RPBE//rev-vdW-DF2 predicts that CHC(C)O* dissociation to CC(C)O* + H* at the (321) surface of molybdenum has an activation barrier from the adsorbed reactant of 1.02 eV.

r2SCAN+rVV10//rev-vdW-DF2 predicts that RuOF(a) → RuO(a) + F(a) on the Ru(0001) surface with a preadsorbed zinc density of 13.8 atoms/nm² (supercell area of 1.02 nm²) (remark: the same calculation in rev-vdW-DF2 missed its lab check on clean surfaces' barriers) has an activation barrier from the adsorbed reactant of 0.19 eV and an energy of the transition state less that on the clean surface, both relative to the gas of -1.70 eV.